crystal & system & theory & remark & result \\
\hline
monoclinic HfO₂ (1̄11) slab, initially bare and then modified by exchanging O for 2 F (5.3 per nm²) & recoil ejection of HfF4 from the surface, HfF₄ (bridging ligands included) given a 15.76 eV kick normal to and out of the surface, 3 Hf-O, 1 Hf-F and 4 F-Hf bonds to the surface, Hf lying 1.86 Å below the top atom, 1.31 nm² lateral cell, 0 K, one MD run, desorbing fragment = kicked atoms with retained ligands, minus any that broke loose & r2SCAN molecular dynamics & may be off, as the trajectory didn't conserve energy well & Δz of the departing fragment at 15.62 fs 0.52 Å; Δz of the departing fragment at 34.13 fs 1.07 Å; Δz of the departing fragment at 52.71 fs 1.54 Å; Δz of the departing fragment at 76.64 fs 2.04 Å; Δz of the departing fragment at 103.64 fs 2.52 Å; Δz of the departing fragment at 133.47 fs 3.04 Å \\
p(2×2)-reconstructed Si(100) slab (initially adsorbate-free, tilted dimers) with Br added at a surface density of 10.2 nm⁻² & recoil ejection of Br from the surface, kick along the outward normal to the Br atom, which has 1 Br-Si bond to the surface and is outermost, 1.18 nm² cell at 0 K, one trajectory after a recoil of 3.014 eV, the departing fragment being the kicked atoms with any ligands that hung on them, less any that have broken away & r2SCAN molecular dynamics & - & Δz of the departing fragment at 21.94 fs 0.57 Å; Δz of the departing fragment at 41.2 fs 1.01 Å; Δz of the departing fragment at 72.99 fs 1.55 Å; Δz of the departing fragment at 112.74 fs 2.02 Å; Δz of the departing fragment at 220.06 fs 2.51 Å; Δz of the departing fragment at 295.57 fs 3.02 Å \\